Simulation summary

crystal & space group & system & functional & remark & result \\
\hline
HfZrO4 & Pc & Al on Zr's site next to interstitial H, net spin 1 μB at charge +1 and 0 μB at charge 0 & HISS & the same atoms are lower as another defect; such values missed their lab check & ħΩ (charge +1, +1/0 configuration coordinate) 32 meV; Franck–Condon energy E$_{FC}$ in final charge state 0, from the ground-state geometry of initial charge state +1 1.57 eV; Huang-Rhys parameter for charge state 0, from the relaxed geometry of charge state +1 40; ħΩ (charge 0, +1/0 configuration coordinate) 35 meV; full width at half maximum of the emission band at 0 K for electron capture at charge +1 0.60 eV \\
wurtzite gallium nitride & - & (Zn$_{Ga}$ + Be$_{Ga}$) complex, net spin 1 μB at charge -1 and 0 μB at charge -2 & r2SCAN meta-GGA & the pair isn't bound at some charges; such values missed their lab check & ħΩ (charge -1, -1/-2 configuration coordinate) 30 meV; Franck–Condon energy E$_{FC}$ in final charge state -2, from the ground-state geometry of initial charge state -1 0.33 eV; Huang-Rhys parameter for charge state -2, from the relaxed geometry of charge state -1 5.9; ħΩ (charge -2, -1/-2 configuration coordinate) 42 meV; full width at half maximum of the emission band at 0 K for electron capture at charge -1 0.36 eV \\
bixbyite indium oxide & - & Na$_{In}$, on the In site with 6 O neighbours at a mean 2.19 Å, net spin 1 μB at charge +1 and 0 μB at charge 0 & r2SCAN meta-GGA & the same atoms are lower as another defect; such values missed their lab check & ħΩ (charge +1, +1/0 configuration coordinate) 28 meV; Franck–Condon energy E$_{FC}$ in final charge state 0, from the ground-state geometry of initial charge state +1 1.22 eV; Huang-Rhys parameter for charge state 0, from the relaxed geometry of charge state +1 37; ħΩ (charge 0, +1/0 configuration coordinate) 29 meV \\
m-hafnium oxide & - & (Al$_{Hf}$ + Al$_{Hf}$) complex, net spin 1 μB at charge -1 and 0 μB at charge -2, in a metastable form at charge -1 & r2SCAN meta-GGA & one charge is never the lowest (negative U); such values missed their lab check & ħΩ (charge -1, -1/-2 configuration coordinate) 28 meV; Franck–Condon energy E$_{FC}$ in final charge state -2, from the ground-state geometry of initial charge state -1 1.25 eV; Huang-Rhys parameter for charge state -2, from the relaxed geometry of charge state -1 31; ħΩ (charge -2, -1/-2 configuration coordinate) 35 meV; full width at half maximum of the emission band at 0 K for electron capture at charge -1 0.60 eV \\